First-principles data

SnSi3O8 (Immm) was studied in DFT (PBEsol), where its formation energy from the elements equals -2.4 eV/atom.
Within revPBE, monoclinic HfV3C4 (C2/m) (on the lattice of HfTi3C4) is found to have a calculated band gap of 0.0 eV.
Within r2SCAN meta-GGA, a two-dimensional (2D) nanosheet of Bi2InSbTe6 is found to have a length of lattice vector a of 4.338 Å, a b lattice parameter of 7.499 Å, an average nearest-neighbor distance ⟨d_NN⟩ of 3.019 Å and a z_max − z_min of the atomic positions of 7.418 Å.
monoclinic Cd3MgSn2O8 (Pm) (+2% biaxial strain in the (100) plane) was studied in DFT (PBEsol), where its length of lattice vector a equals 5.403 Å, its b lattice parameter equals 3.235 Å, its lattice parameter c equals 10.05 Å, its theoretical density equals 6.869 g/cm³, its average nearest-neighbor distance ⟨d_NN⟩ equals 2.115 Å and its shortest center-to-vertex distance in the Cd coordination polyhedron equals 2.206 Å.
As measured, Sn3N4 (γ, spinel, Fd-3m) has a density of 7.42 g/cm³. Within DFT (PBEsol), β-Sn3N4 (P63/m) is found to have a length of lattice vector a of 8.831 Å, a lattice parameter c of 3.435 Å, a theoretical density of 5.899 g/cm³, an average nearest-neighbor distance ⟨d_NN⟩ of 2.030 Å, a shortest center-to-vertex distance in the Sn coordination polyhedron of 2.024 Å and a longest Sn bond length in the first coordination shell of 2.063 Å.
A two-dimensional (2D) nanosheet of Re2SSe3 (on the lattice of W2SSe3) was studied in DFT (PBEsol), where its average nearest-neighbor distance ⟨d_NN⟩ equals 2.445 Å, its z_max − z_min of the atomic positions equals 3.538 Å and its mean Re-site bond distance (CN = 6) equals 2.504 Å.
A two-dimensional (2D) nanosheet of Ga2NCl was studied in HSE06@PBE, where its calculated band gap equals 3.1 eV.
Within PET-OMat-S (machine-learned potential), YHfC4 (Pmmm) (+1% biaxial strain in the (001) plane) is found to have an E_strain of 3.550 meV atom⁻¹ and an avg. in-plane stress (+ = tension) of 5.366 GPa.
Within DFT (PBE), rhombohedral Mg7Se2Te5 (R3m) is found to have a harmonic average of the effective mass of holes over crystal directions of 0.547 m_0.
trigonal Ge2SiC (P3m1) (at 8 GPa) was studied in DFT-LDA, where its cell volume per atom equals 16 Å³ per atom.
Within PBE0, orthorhombic Sn2SeTe (Amm2) (remark: doubtful) is found to have a calculated direct band gap of 1.244 eV.
Within DFT (PBEsol), Al2AsSb (R3m) is found to have an elastic constant C13 of 33.07 GPa, an elastic constant C33 of 121.9 GPa and an elastic constant C44 of 30.00 GPa.
Within DFT (PBEsol), monoclinic GeSi3C3Sn (C2) is found to have a formation energy from the elements of 0.3 eV/atom.
Zr3TiO8 (I-42m) (+2% biaxial strain in the (110) plane) was studied in DFT (PBEsol), where its calculated direct band gap equals 3.437 eV.
gamma-P3N5 (Imm2) was studied in rSCAN (remark: doubtful), where its harmonic average of the effective mass of holes over crystal directions equals 1.014 m_0.
Within DFT-LDA, BiCoO3 (R3c) (-1% biaxial strain in the (0001) plane) (remark: doubtful: the average over energy may be far from the value at the Fermi level itself, and can even change the other way) is found to have a D(E) averaged from about 0.2 eV below to about 0.2 eV above E_F of 0.353 states/eV per atom.